First-principles data

| Crystal | Symmetry | System | Functional | Remark | Result |
|---|---|---|---|---|---|
| tetragonal CaFe$_2$C$_2$ | No. 139 | P = 2 GPa | DFT (LDA) | - | density of states N(E) averaged over approximately E$_F$ ± 0.2 eV 0.531 states/eV per atom |
| trigonal Sn$_3$S$_4$Te$_2$ | No. 156 | using the Zr$_3$S$_4$Te$_2$ cell parameters | v2-sregTM | - | density of states N(E) averaged over approximately E$_F$ ± 0.2 eV 0.249 states/eV per atom |
| B19 WIr | - | - | r2SCAN+D3(BJ) | - | density of states N(E) averaged over approximately E$_F$ ± 0.2 eV 0.584 states/eV per atom; Fermi-surface average of v$_F$ 5.756 10⁵ m/s |
| tetragonal TaV$_5$Rh$_2$ | No. 115 | - | BEEF-vdW | doubtful: the average over energy may be far from the value at the Fermi level itself, and can even change the other way | density of states N(E) averaged over approximately E$_F$ ± 0.2 eV 0.874 states/eV per atom |
| cubic MnNi$_2$Li | No. 225 | - | DFT-r2SCAN | doubtful | density of states N(E) averaged over approximately E$_F$ ± 0.2 eV 0.434 states/eV per atom |
| Zr2CoZn | P4/mmm | - | DFT-PBEsol | not the ground state; doubtful | density of states N(E) averaged over approximately E$_F$ ± 0.2 eV 0.788 states/eV per atom; Fermi-surface average of v$_F$ 3.119 10⁵ m/s |
| monoclinic HfNbSeTe$_3$ | No. 6 | - | DFT-HSE06 | - | density of states N(E) averaged over approximately E$_F$ ± 0.2 eV 0.422 states/eV per atom |
| trigonal NiAuAgIn$_2$ | No. 156 | -2% [11$\bar{2}$0] uniaxial strain | MS0 | - | density of states N(E) averaged over approximately E$_F$ ± 0.2 eV 0.468 states/eV per atom |
| rhombohedral TaWZr$_2$C$_4$ | No. 166 | - | DFT (LDA) | - | density of states N(E) averaged over approximately E$_F$ ± 0.2 eV 0.304 states/eV per atom |
| trigonal RuTi$_2$O$_6$ | No. 149 | - | DFT-PBEsol | - | density of states N(E) averaged over approximately E$_F$ ± 0.2 eV 0.408 states/eV per atom; DOS spin polarization near E$_F$ -47.85 %; largest on-site spin moment 1.167 Bohr magnetons |
| CdOsBr6 | R-3 | - | DFT (LDA) | - | density of states N(E) averaged over approximately E$_F$ ± 0.2 eV 0.891 states/eV per atom |
| orthorhombic Pd$_6$AuAl$_2$ | No. 69 | - | DFT-PBEsol | - | density of states N(E) averaged over approximately E$_F$ ± 0.2 eV 0.398 states/eV per atom; Hill shear modulus 49.99 GPa; aggregate Young's modulus Y (VRH) 137.5 GPa; polycrystalline Poisson's ratio ν (Hill average) 0.375; isotropic aggregate V$_P$ 4.721 km s⁻¹; polycrystalline transverse sound velocity 2.108 km s⁻¹ |
| tetragonal Ir$_3$Co | No. 139 | +2% [001] uniaxial strain | DFT-HSE06 | - | density of states N(E) averaged over approximately E$_F$ ± 0.2 eV 0.551 states/eV per atom; DOS spin polarization near E$_F$ -14.34 %; largest on-site spin moment 2.276 Bohr magnetons |
| tetragonal PdCu$_8$ | No. 139 | - | MS2 | doubtful: the k-mesh, or the interpolation on it, may be too coarse | density of states N(E) averaged over approximately E$_F$ ± 0.2 eV 0.299 states/eV per atom |
| tetragonal Pt$_4$Co$_4$Al | No. 139 | - | DFT-r2SCAN | - | density of states N(E) averaged over approximately E$_F$ ± 0.2 eV 0.535 states/eV per atom; DOS spin polarization near E$_F$ -51.71 %; Hill shear modulus 90.89 GPa; aggregate Young's modulus Y (VRH) 238.0 GPa; c$_{11}$ 344.8 GPa; c$_{12}$ 100.2 GPa |
| CSi4 | Imm2 | +4.5% biaxial strain in the (001) plane, other dimensions held | DFT-r2SCAN | doubtful: the k-mesh, or the interpolation on it, may be too coarse | density of states N(E) averaged over approximately E$_F$ ± 0.2 eV 0.032 states/eV per atom |
| D022 TaPd$_3$ | - | P = 5 GPa | DFT-r2SCAN | - | density of states N(E) averaged over approximately E$_F$ ± 0.2 eV 0.333 states/eV per atom; Fermi-surface average of v$_F$ 5.640 10⁵ m/s |
| Zr3NbAl2C2 | P3m1 | +2% biaxial strain in the (0001) plane | MS2 | - | density of states N(E) averaged over approximately E$_F$ ± 0.2 eV 0.368 states/eV per atom |
| trigonal Mg$_2$Y$_3$Sn | No. 164 | -2.4% biaxial strain parallel to (0001) | MGGAC | - | density of states N(E) averaged over approximately E$_F$ ± 0.2 eV 0.465 states/eV per atom |
| tetragonal AuCuIn$_2$O$_2$Se$_2$ | No. 115 | using the AuCuBi$_2$O$_2$Se$_2$ cell parameters | TM | - | density of states N(E) averaged over approximately E$_F$ ± 0.2 eV 0.280 states/eV per atom |
| tetragonal LaZrN$_2$ | No. 123 | - | DFT-PBEsol | - | density of states N(E) averaged over approximately E$_F$ ± 0.2 eV 0.288 states/eV per atom; Fermi-surface average of v$_F$ 7.175 10⁵ m/s; Hill shear modulus 106.8 GPa; aggregate Young's modulus Y (VRH) 268.4 GPa; c$_{11}$ 301.8 GPa; c$_{12}$ 144.1 GPa |
| tetragonal YSc$_2$Pd$_3$ | No. 123 | - | DFT-HSE06 | - | density of states N(E) averaged over approximately E$_F$ ± 0.2 eV 0.490 states/eV per atom |
| orthorhombic Zr$_3$Cr$_2$Cu | No. 65 | - | DFT-PBEsol | - | density of states N(E) averaged over approximately E$_F$ ± 0.2 eV 1.232 states/eV per atom; DOS spin polarization near E$_F$ -33.93 %; largest on-site spin moment 1.280 Bohr magnetons |
| hexagonal BaAg$_5$ | No. 191 | - | LDA (VWN) | - | density of states N(E) averaged over approximately E$_F$ ± 0.2 eV 0.511 states/eV per atom |